Q: What does transition-state theory on r2SCAN+rVV10 give for the reaction [C6H5S]* + Ru(tmm)(CO)3 → [C6H5S]Ru(tmm)(CO)2* + CO (Ru(tmm)(CO)3 = tricarbonyl(trimethylenemethane)ruthenium) at a full inhibitor layer of benzenethiol (bound by PhSH + NH2* → C6H5S* + NH3; 3.4 per nm²), less one molecule per cell, on amorphous Si3N4 surface with 4.3 NH2 nm⁻² and 4.3 NH nm⁻² (10 Pa gas pressure, 1.16 nm² cell) (remark: not checked against measurements; its edge-sharing tetrahedra may be unusually reactive; no saddle was found; one patch of a glass that a learned potential made; the products lie above the transition state; the slab has a lower form; with estimated vibrations)?
A: The log10 of the reaction probability per collision (250 °C) is -19.6.

Q: What does transition-state theory on r2SCAN+rVV10 give for the reaction [C5H7O2]* + Mo(C6H6)2 → [C5H7O2]Mo(C6H6)* + C6H6 at a full inhibitor layer of acetylacetone (enol) (bound by Hacac + OH* → C5H7O2* + H2O; 3.6 per nm²) on amorphous Al2O3 surface with an OH density of 7.2 nm⁻² (10 Pa gas pressure, 1.11 nm² cell) (remark: not checked against measurements; a structure isn't fully relaxed; from a constrained structure, not a true saddle; one patch of a glass that a learned potential made; the slab has a lower form; the top may be a constrained point on the way into the layer; the true top may be higher; with estimated vibrations)?
A: The log10 of the reaction probability per collision (250 °C) is -16.3.

Task: estimate the transition-state theory on rev-vdW-DF2//r2SCAN+rVV10 result for the reaction [C2H5O]* + MoO2Cl2 → Cl* + [C2H5O]MoO2Cl at a full inhibitor layer of ethanol (bound by EtOH + OH* → C2H5O* + H2O; 4.1 per nm²), less one molecule per cell, on amorphous TiO2 surface with an OH density of 4.1 nm⁻² (10 Pa gas pressure, 1.46 nm² cell) (remark: not checked against measurements; no saddle was found; one patch of a glass that a learned potential made; the products lie above the transition state; with estimated vibrations).
Answer: log10 of the reaction probability per collision (400 °C) 0.0

Q: What does transition-state theory on optB88-vdW//r2SCAN+rVV10 give for the reaction MoO2Cl2 → MoO2Cl* + Cl* at a full inhibitor layer of trimethoxy(phenyl)silane (bound by SiPh(OMe)3 → SiC9H13O3* + ½ H2; 1.3 per nm²), less one molecule per cell, on clean Mo(110) (10 Pa gas pressure, 1.54 nm² cell) (remark: not checked against measurements; an upper limit; with estimated vibrations)?
A: The log10 of the reaction probability per collision (400 °C) is 0.0.

Q: What does transition-state theory on optB88-vdW//r2SCAN+rVV10 give for the reaction O-[C3H9Si]* + Ru(EtCp)2 → O-Ru(EtCp)* + [C3H9Si]EtCp (Ru(EtCp)2 = bis(ethylcyclopentadienyl)ruthenium) at a full inhibitor layer of (dimethylamino)trimethylsilane (bound by SiMe3(NMe2) + H* → SiC3H9* + C2H7N; 3.9 per nm²) on amorphous Ta2O5 surface with an OH density of 4.7 nm⁻² (10 Pa gas pressure, 1.27 nm² cell) (remark: not checked against measurements; from a constrained structure, not a true saddle; one patch of a glass that a learned potential made; the slab has a lower form; with estimated vibrations)?
A: The log10 of the reaction probability per collision (250 °C) is -60.6.

Q: What does transition-state theory on ωB97M-V//r2SCAN+rVV10 give for the reaction OH* + aniline → NHPh* + H2O on OH-terminated wurtzite ZnO(0001) with a bridging hydroxyl density of 5.6 nm⁻² (10 Pa gas pressure, 1.08 nm² cell) (remark: r2SCAN+rVV10 missed its lab check on sticking probabilities; no saddle was found; the polar slab has an unscreened field)?
A: The log10 of the reaction probability per collision (250 °C) is 0.0.

Q: What does transition-state theory on optB88-vdW//r2SCAN+rVV10 give for the reaction [C2H5O]* + Ru(PhEt)(Et-chd) → [C2H5O]Ru(PhEt)* + Et-chd (Ru(PhEt)(Et-chd) = (1-ethyl-1,4-cyclohexadiene)(ethylbenzene)ruthenium) at a full inhibitor layer of ethanol (bound by EtOH → C2H5O* + ½ H2; 6.7 per nm²), less one molecule per cell, on bare TiN(100) (1.78 nm² cell, gas at 10 Pa) (remark: not checked against measurements; from a constrained structure, not a true saddle; with estimated vibrations)?
A: The log10 of the reaction probability per collision (250 °C) is -36.1.

Task: estimate the transition-state theory with Eckart tunneling on ωB97M-V//ωB97X-D3(BJ) (ωB97X-V for some structures) result for the gas-phase oxidative addition MoCp(CO)(NO) + H2 → MoH2Cp(CO)(NO) (remark: this method missed its lab check on rates; needs a change of spin, so may be far slower; may be far slower at low pressure; the pair may be trapped as a complex; a path in another spin may be far faster).
Answer: log10 of the reaction probability per collision (100 °C, quintet path, high-pressure limit) -24.9, log10 of the reaction probability per collision (200 °C, quintet path, high-pressure limit) -20.0, log10 of the reaction probability per collision (300 °C, quintet path, high-pressure limit) -16.9 and log10 of the reaction probability per collision (400 °C, quintet path, high-pressure limit) -14.7

Q: What does transition-state theory with Eckart tunneling on ωB97M-V//ωB97X-D3(BJ) give for the gas-phase reaction Mo(MeCp)(CO)(NO) + SiH3OH → MoH(OSiH3)(MeCp)(CO)(NO) (second reactant: a molecular model of a lone silanol, in its smallest model; surface modeled: silica) (remark: not checked against measurements; overstated, as the saddle lies below the reactants)?
A: The log10 of the reaction probability per collision (100 °C, high-pressure limit) is -4.3, the log10 of the reaction probability per collision (200 °C, high-pressure limit) is -4.7, the log10 of the reaction probability per collision (300 °C, high-pressure limit) is -5.0 and the log10 of the reaction probability per collision (400 °C, high-pressure limit) is -5.1.

Task: estimate the transition-state theory on optB88-vdW//r2SCAN+rVV10 result for the reaction C5H7O2* + H2 → Hacac + H* at a full inhibitor layer of acetylacetone (enol) (bound by Hacac + OH* → C5H7O2* + H2O; 3.3 per nm²) on amorphous HfO2 with 6.7 OH per nm² (1.19 nm² cell, gas at 10 Pa) (remark: r2SCAN+rVV10 missed its lab check on layers' densities and losses; a lower path may exist; no saddle was found; one patch of a glass that a learned potential made).
Answer: log10 of the reaction probability per collision (250 °C) -20.9

Q: What does transition-state theory with Eckart tunneling on ωB97M-V//ωB97X-D3(BJ) give for gas-phase ligand exchange between SnCl4 and Al(C2H5)3 to form Sn(C2H5)Cl3 and Al(C2H5)2Cl (remark: not checked against measurements; overstated, as the saddle lies below the reactants)?
A: The log10 of the reaction probability per collision (100 °C, high-pressure limit) is -4.6, the log10 of the reaction probability per collision (200 °C, high-pressure limit) is -4.9, the log10 of the reaction probability per collision (300 °C, high-pressure limit) is -5.1 and the log10 of the reaction probability per collision (400 °C, high-pressure limit) is -5.2.

Task: estimate the transition-state theory on r2SCAN+rVV10 result for the reaction WCl5 → WCl4* + Cl* on bare W(110) (1.13 nm² cell, gas at 10 Pa) (remark: this method missed its lab check on sticking probabilities; a lower, reacted state exists; an upper limit; no saddle was found).
Answer: log10 of the reaction probability per collision (250 °C) 0.0

Task: estimate the transition-state theory on rev-vdW-DF2//r2SCAN+rVV10 result for the reaction Mo(PhEt)2 → C16H19Mo* + H* (by C-H scission; Mo(PhEt)2 = bis(ethylbenzene)molybdenum) on clean Ru(0001) (10 Pa gas pressure, 1.01 nm² cell) (remark: this method missed its lab check on sticking probabilities; a structure isn't fully relaxed; crowded by its periodic images).
Answer: log10 of the reaction probability per collision (250 °C) 0.0

Q: What does transition-state theory on optB88-vdW//r2SCAN+rVV10 give for the reaction [C4H9O3P]H* + Hf(OtBu)4 → [C4H9O3P]Hf(OtBu)3* + tBuOH (Hf(OtBu)4 = tetrakis(tert-butoxo)hafnium) at a full inhibitor layer of butylphosphonic acid (bound by BuPO3H2 + OH* → PC4H10O3* + H2O; 3.4 per nm²), less one molecule per cell, on amorphous SiO2 with 4.1 OH per nm² (1.45 nm² cell, gas at 10 Pa) (remark: not checked against measurements; an upper limit; one patch of a glass that a learned potential made; the slab has a lower form; with estimated vibrations)?
A: The log10 of the reaction probability per collision (250 °C) is 0.0.

Q: What does transition-state theory with Eckart tunneling on ωB97M-V//ωB97X-D3(BJ) give for Si(CH3)4 + HCl → SiCl(CH3)3 + CH4 (gas-phase protonolysis) (remark: this method missed its lab check on rates)?
A: The log10 of the reaction probability per collision (100 °C, high-pressure limit) is -24.5, the log10 of the reaction probability per collision (200 °C, high-pressure limit) is -20.1, the log10 of the reaction probability per collision (300 °C, high-pressure limit) is -17.2 and the log10 of the reaction probability per collision (400 °C, high-pressure limit) is -15.1.

Q: What does transition-state theory with Eckart tunneling on ωB97M-V//ωB97X-D3(BJ) give for the gas-phase reaction MoO2Br2 + Si(OOH)(OSiH3)3 → MoO(OOSi(OSiH3)3)(OH)Br2 (second reactant: a molecular model of a hydroperoxide; surface modeled: silica) (remark: not checked against measurements; another of the model's groups binds in the highest saddle, which may lie too low)?
A: The log10 of the reaction probability per collision (100 °C, high-pressure limit) is -16.0, the log10 of the reaction probability per collision (200 °C, high-pressure limit) is -14.4, the log10 of the reaction probability per collision (300 °C, high-pressure limit) is -13.3 and the log10 of the reaction probability per collision (400 °C, high-pressure limit) is -12.5.

Q: What does transition-state theory with Eckart tunneling on ωB97M-V//ωB97X-D3(BJ) give for the abstraction RuCl4(g) + SiH3(g) → RuCl3(g) + SiH3Cl(g) (remark: not checked against measurements; in ωB97M-V at 300 °C it's limited by collisions, so only an upper bound; a ground state's spin is unsure; needs a change of spin, so may be far slower; overstated, as the saddle lies below the reactants)?
A: The log10 of the reaction probability per collision (100 °C, quartet path, high-pressure limit) is 0.0, the log10 of the reaction probability per collision (200 °C, quartet path, high-pressure limit) is 0.0, the log10 of the reaction probability per collision (300 °C, quartet path, high-pressure limit) is 0.0 and the log10 of the reaction probability per collision (400 °C, quartet path, high-pressure limit) is 0.0.

Task: estimate the transition-state theory with Eckart tunneling on ωB97M-V//ωB97X-D3(BJ) result for the gas-phase protolysis WH2Cp2 + HI → WHCp2I + H2 (remark: this method missed its lab check on rates).
Answer: log10 of the reaction probability per collision (100 °C, high-pressure limit) -15.6, log10 of the reaction probability per collision (200 °C, high-pressure limit) -13.1, log10 of the reaction probability per collision (300 °C, high-pressure limit) -11.4 and log10 of the reaction probability per collision (400 °C, high-pressure limit) -10.2

Task: estimate the transition-state theory with Eckart tunneling on ωB97M-V//ωB97X-D3(BJ) result for gas-phase ligand exchange between CuCl and Al(C2H5)3 to form Cu(C2H5) and Al(C2H5)2Cl (remark: not checked against measurements; in ωB97M-V at 300 °C it's limited by collisions, so only an upper bound; overstated, as the saddle lies below the reactants; the pair may be trapped as a complex).
Answer: log10 of the reaction probability per collision (100 °C, high-pressure limit) 0.0, log10 of the reaction probability per collision (200 °C, high-pressure limit) 0.0, log10 of the reaction probability per collision (300 °C, high-pressure limit) 0.0 and log10 of the reaction probability per collision (400 °C, high-pressure limit) 0.0

Task: estimate the transition-state theory with Eckart tunneling on ωB97M-V//ωB97X-D3(BJ) result for the gas-phase protolysis Ru(C2H5)Cp(CO)2 + HCl → RuCpCl(CO)2 + C2H6 (remark: this method missed its lab check on rates; one step's saddle wasn't found in DFT).
Answer: log10 of the reaction probability per collision (100 °C, high-pressure limit) -14.9, log10 of the reaction probability per collision (200 °C, high-pressure limit) -12.7, log10 of the reaction probability per collision (300 °C, high-pressure limit) -11.2 and log10 of the reaction probability per collision (400 °C, high-pressure limit) -10.1

Q: What does transition-state theory with Eckart tunneling on ωB97M-V//ωB97X-D3(BJ) give for the gas-phase oxidative addition MoI4 + HCl → MoHClI4 (remark: this method missed its lab check on rates; needs a change of spin, so may be far slower; may be far slower at low pressure; a path in another spin may be far faster)?
A: The log10 of the reaction probability per collision (100 °C, singlet path, high-pressure limit) is -25.2, the log10 of the reaction probability per collision (200 °C, singlet path, high-pressure limit) is -20.7, the log10 of the reaction probability per collision (300 °C, singlet path, high-pressure limit) is -17.7 and the log10 of the reaction probability per collision (400 °C, singlet path, high-pressure limit) is -15.6.

Q: What does transition-state theory with Eckart tunneling on ωB97M-V//ωB97X-D3(BJ) give for gas-phase ligand exchange between MoF6 and Si2H6 to form MoHF5 and SiH3SiH2F (remark: not checked against measurements)?
A: The log10 of the reaction probability per collision (100 °C, high-pressure limit) is -17.2, the log10 of the reaction probability per collision (200 °C, high-pressure limit) is -14.6, the log10 of the reaction probability per collision (300 °C, high-pressure limit) is -12.8 and the log10 of the reaction probability per collision (400 °C, high-pressure limit) is -11.6.

Q: What does transition-state theory with Eckart tunneling on ωB97M-V//ωB97X-D3(BJ) give for the gas-phase reaction Si(CH3)3(OCH3) + SiH(OSiH3)3 → Si(CH3)3(Si(OSiH3)3) + CH3OH (second reactant: a molecular model of a hydride; surface modeled: silica) (remark: not checked against measurements)?
A: The log10 of the reaction probability per collision (100 °C, high-pressure limit) is -44.2, the log10 of the reaction probability per collision (200 °C, high-pressure limit) is -36.2, the log10 of the reaction probability per collision (300 °C, high-pressure limit) is -31.0 and the log10 of the reaction probability per collision (400 °C, high-pressure limit) is -27.3.

Q: What does transition-state theory with Eckart tunneling on ωB97M-V//ωB97X-D3(BJ) give for MoO2Br2 + HCOOH → MoO2(HCOO)Br + HBr (gas-phase protonolysis) (remark: this method missed its lab check on rates)?
A: The log10 of the reaction probability per collision (100 °C, high-pressure limit) is -10.7, the log10 of the reaction probability per collision (200 °C, high-pressure limit) is -9.6, the log10 of the reaction probability per collision (300 °C, high-pressure limit) is -8.9 and the log10 of the reaction probability per collision (400 °C, high-pressure limit) is -8.3.

Q: What does transition-state theory with Eckart tunneling on ωB97M-V//ωB97X-D3(BJ) give for the gas-phase ligand exchange Ir(EtCp)(chd) + AlH3 → IrH(chd) + AlH2(EtCp) (chd: 1,3-cyclohexadiene) (remark: not checked against measurements; in ωB97M-V at 300 °C it's limited by the products' separation, so only an upper bound)?
A: The log10 of the reaction probability per collision (100 °C, high-pressure limit) is -20.5, the log10 of the reaction probability per collision (200 °C, high-pressure limit) is -15.6, the log10 of the reaction probability per collision (300 °C, high-pressure limit) is -12.4 and the log10 of the reaction probability per collision (400 °C, high-pressure limit) is -10.1.

Task: estimate the transition-state theory with Eckart tunneling on ωB97M-V//ωB97X-D3(BJ) result for the gas-phase reaction MoO2Br2 + SiH3NHSiH3 → MoO(N(SiH3)2)(OH)Br2 (second reactant: a molecular model of an imide bridge; surface modeled: silicon nitride) (remark: not checked against measurements).
Answer: log10 of the reaction probability per collision (100 °C, high-pressure limit) -20.8, log10 of the reaction probability per collision (200 °C, high-pressure limit) -17.9, log10 of the reaction probability per collision (300 °C, high-pressure limit) -15.9 and log10 of the reaction probability per collision (400 °C, high-pressure limit) -14.5

Q: What does transition-state theory with Eckart tunneling on ωB97M-V//ωB97X-D3(BJ) (ωB97X-V for some structures) give for gas-phase ligand exchange between WOCl4 and Zn(C2H5)2 to form WO(C2H5)Cl3 and Zn(C2H5)Cl (remark: not checked against measurements; overstated, as the saddle lies below the reactants; another path may be far faster)?
A: The log10 of the reaction probability per collision (100 °C, high-pressure limit) is -3.3, the log10 of the reaction probability per collision (200 °C, high-pressure limit) is -4.0, the log10 of the reaction probability per collision (300 °C, high-pressure limit) is -4.3 and the log10 of the reaction probability per collision (400 °C, high-pressure limit) is -4.6.

Q: What does transition-state theory with Eckart tunneling on ωB97M-V//ωB97X-D3(BJ) give for the gas-phase ligand exchange Ir(EtCp)(chd) + AlCl3 → Ir(chd)Cl + Al(EtCp)Cl2 (chd: 1,3-cyclohexadiene) (remark: not checked against measurements; in ωB97M-V at 300 °C it's limited by the products' separation, so only an upper bound)?
A: The log10 of the reaction probability per collision (100 °C, high-pressure limit) is -20.7, the log10 of the reaction probability per collision (200 °C, high-pressure limit) is -16.1, the log10 of the reaction probability per collision (300 °C, high-pressure limit) is -13.0 and the log10 of the reaction probability per collision (400 °C, high-pressure limit) is -10.9.

Q: What does transition-state theory with Eckart tunneling on ωB97M-V//ωB97X-D3(BJ) give for the gas-phase oxidative addition of H2 to Ni(CO)3 to form NiH2(CO)3 (remark: this method missed its lab check on rates; may be far slower at low pressure)?
A: The log10 of the reaction probability per collision (100 °C, high-pressure limit) is -25.0, the log10 of the reaction probability per collision (200 °C, high-pressure limit) is -20.4, the log10 of the reaction probability per collision (300 °C, high-pressure limit) is -17.4 and the log10 of the reaction probability per collision (400 °C, high-pressure limit) is -15.2.

Q: What does transition-state theory with Eckart tunneling on ωB97M-V//ωB97X-D3(BJ) give for the gas-phase reaction WCl5 + HOSiH2OSiH2OH → W(OSiH2OSiH2OH)Cl4 + HCl (second reactant: a molecular model of a pair of neighbouring silanols; surface modeled: silica) (remark: not checked against measurements; a proton relay through the neighboring OH wasn't searched, and can be far lower; overstated, as the saddle lies below the reactants; strong spin-orbit coupling is left out)?
A: The log10 of the reaction probability per collision (100 °C, high-pressure limit) is -4.2, the log10 of the reaction probability per collision (200 °C, high-pressure limit) is -4.7, the log10 of the reaction probability per collision (300 °C, high-pressure limit) is -5.0 and the log10 of the reaction probability per collision (400 °C, high-pressure limit) is -5.2.

Task: estimate the transition-state theory with Eckart tunneling on ωB97M-V//ωB97X-D3(BJ) result for H2O oxidative addition at the (acac)Rh fragment to form (acac)RhH(OH) in the gas phase (acac: acetylacetonate) (remark: this method missed its lab check on rates; a ground state's spin is unsure; needs a change of spin, so may be far slower; may be far slower at low pressure).
Answer: log10 of the reaction probability per collision (100 °C, singlet path, high-pressure limit) -6.4, log10 of the reaction probability per collision (200 °C, singlet path, high-pressure limit) -6.1, log10 of the reaction probability per collision (300 °C, singlet path, high-pressure limit) -5.9 and log10 of the reaction probability per collision (400 °C, singlet path, high-pressure limit) -5.7

Q: What does transition-state theory with Eckart tunneling on ωB97M-V//ωB97X-D3(BJ) give for the gas-phase reaction Hf(N(CH3)2)4 + Si(NH2)4 → Hf(NHSi(NH2)3)(N(CH3)2)3 + HN(CH3)2 (second reactant: a molecular model of an amino group; surface modeled: silicon nitride) (remark: not checked against measurements; another of the model's groups binds in the highest saddle, which may lie too low; overstated, as the saddle lies below the reactants)?
A: The log10 of the reaction probability per collision (100 °C, high-pressure limit) is -3.1, the log10 of the reaction probability per collision (200 °C, high-pressure limit) is -3.9, the log10 of the reaction probability per collision (300 °C, high-pressure limit) is -4.4 and the log10 of the reaction probability per collision (400 °C, high-pressure limit) is -4.8.